DFT results

crystal; system; method; remark; result
atomic O on the Mo/Si-terminated tetragonal MoSi2(110) surface; oxygen coverage of 1.9 nm⁻², most stable position; RPBE on rescaled rev-vdW-DF2 geometries; the same calculation in rev-vdW-DF2 missed its lab check on pure metals; adsorption energy (O taken from gaseous H2O minus H2, negative if exothermic) -0.65 eV
atomic F on the Ni-terminated δ-Ni2Si(100) surface; axis convention b < a < c, θ(F) = 1.9 nm⁻², most favourable site; rev-vdW-DF2; "this method missed its lab check on pure metals; the clean slab may be magnetic"; adsorption energy (F taken from gaseous HF minus ½ H2, negative if exothermic) -0.85 eV
B adatom on the Al-terminated Al3Ti(110) surface; boron coverage of 1.4 nm⁻², most stable position; rev-vdW-DF2; this method missed its lab check on pure metals; adsorption energy (B taken from gaseous BH3 minus 3/2 H2, negative if exothermic) 0.26 eV
adsorbed Si on the (100) surface of ferromagnetic Ni; silicon coverage of 1.8 nm⁻², most stable position; rev-vdW-DF2; this method missed its lab check on pure metals; adsorption energy (Si taken from solid Si, negative if exothermic) -1.25 eV
unpassivated Si(111)-2×2 surface with silicon adatoms; reaction Sb2(g) → Sb2* (adsorption of a growth species), 1.54 nm² surface cell; HSE06-D3(BJ)//r2SCAN+rVV10; "not checked against measurements; a bond of the slab itself opens"; adsorption energy (negative if bound) -4.41 eV
clean InAs(001)-β2(2×4); reaction GaCl(g) → GaCl* (adsorption of a growth species), 2.96 nm² cell; rev-vdW-DF2//r2SCAN+rVV10; not checked against measurements; adsorption energy (negative if bound) -1.12 eV
one He atom on free-standing monolayer 1H-MoS2 with a vacancy of one Mo and three of its S neighbours (cut from the upper face); -; rev-vdW-DF2 on r2SCAN+rVV10 geometries; "r2SCAN+rVV10 missed its lab check on the few such cases measured; the defect has reconstructed, with an atom moved to another site"; adsorption energy (in its physisorption well on the upper side, negative if bound) -0.024 eV
atomic P on the Si/Ti-terminated Ti5Si3(0001) surface; 2.1 P atoms/nm², most stable site; rev-vdW-DF2; this method missed its lab check on pure metals; adsorption energy (P taken from gaseous PH3 minus 3/2 H2, negative if exothermic) -2.06 eV
one Ne atom on free-standing monolayer 1H-MoS2 with a vacancy of one Mo and three of its S neighbours (cut from the upper face); -; RPBE-D3(0) on r2SCAN+rVV10 geometries; "r2SCAN+rVV10 missed its lab check on the few such cases measured; the defect has reconstructed, with an atom moved to another site"; "adsorption energy (in its physisorption well on the upper side, negative if bound) -0.048 eV; adsorption energy (in its physisorption well on the way out below, negative if bound) -0.047 eV"
adatom of sulfur on the (100)-oriented palladium surface; sulfur coverage of 1.6 nm⁻², most stable position; BEEF-vdW on rescaled rev-vdW-DF2 geometries; the same calculation in rev-vdW-DF2 missed its lab check on pure metals; adsorption energy (S taken from gaseous H2S minus H2, negative if exothermic) -2.06 eV
H-covered InN(000-1) surface; reaction InCH3(g) → InCH3* (adsorption of a growth species), 0.75 ML H coverage, 1.30 nm² surface cell; HSE06-D3(BJ)//r2SCAN+rVV10; not checked against measurements; adsorption energy (negative if bound) -1.52 eV
GaAs (001) (clean, c(4x4) beta reconstruction); reaction InCl(g) → InCl* (adsorption of a growth species), 1.28 nm² surface cell; RPBE//r2SCAN+rVV10; "not checked against measurements; a bond of the slab itself opens"; adsorption energy (negative if bound) 0.02 eV
atomic Si on the N-terminated ε-TaN(10-11) surface; silicon coverage of 1.2 nm⁻², most stable position; RPBE on rescaled rev-vdW-DF2 geometries; the same calculation in rev-vdW-DF2 missed its lab check on pure metals; adsorption energy (Si taken from solid Si, negative if exothermic) -0.28 eV
adatom of sulfur on the (100)-oriented tungsten surface; sulfur coverage of 1.2 nm⁻², most stable position; BEEF-vdW on rescaled rev-vdW-DF2 geometries; the same calculation in rev-vdW-DF2 missed its lab check on pure metals; adsorption energy (S taken from gaseous H2S minus H2, negative if exothermic) -2.98 eV
F_ad on TiSi(210) (mixed Si/Ti termination); axes b < c < a, 1.0 F atoms/nm², most stable site; r2SCAN+rVV10 on rescaled rev-vdW-DF2 geometries; the same calculation in rev-vdW-DF2 missed its lab check on pure metals; adsorption energy (F taken from gaseous HF minus ½ H2, negative if exothermic) -1.57 eV
adsorbate-free InP(111)A in its (2×2) phase; reaction P2(g) → P2* (adsorption of a growth species), 1.80 nm² surface cell; rev-vdW-DF2//r2SCAN+rVV10; not checked against measurements; adsorption energy (negative if bound) -0.94 eV
AlSb(110) surface without adsorbates; reaction GaCH3(g) → GaCH3* (adsorption of a growth species), 1.61 nm² surface cell; ωB97M-V//r2SCAN+rVV10; not checked against measurements; adsorption energy (negative if bound) -1.53 eV
Cl adatom on the Si-terminated Mo3Si(110) surface; chlorine coverage of 1.5 nm⁻², most stable position; rev-vdW-DF2; this method missed its lab check on pure metals; adsorption energy (Cl taken from gaseous HCl minus ½ H2, negative if exothermic) -1.04 eV
atomic B on the Al/Rh-terminated RhAl(110) surface; 1.3 B atoms/nm², most stable site; RPBE on rescaled rev-vdW-DF2 geometries; the same calculation in rev-vdW-DF2 missed its lab check on pure metals; adsorption energy (B taken from gaseous BH3 minus 3/2 H2, negative if exothermic) -0.15 eV